amorphous HfO2 with 6.7 OH per nm², reaction Mo(PhEt)2 → Mo(PhEt)* + PhEt (Mo(PhEt)2 = bis(ethylbenzene)molybdenum), 1.19 nm² cell, gas at 10 Pa by transition-state theory on HSE06-D3(BJ)//r²SCAN+rVV10 (remark: not checked against measurements; one patch of a glass that a learned potential made; with estimated vibrations) -> −kB d ln k_des/d(1/T) of the gaseous product at 250 °C 0.77 eV, log10 k in s⁻¹ for the product desorption step at 250 °C 7.6